At the r²SCAN level, orthorhombic Y₂CrSbO₇ (Imma) shows a r2SCAN BTE mean free path Λ_50 at 50% thermal conductivity accumulation at 300 K of 29.6 nm and a 4-phonon to total scattering rate ratio for heat-carrying modes (phonon BTE, r2SCAN, 300 K) of 14.1 %.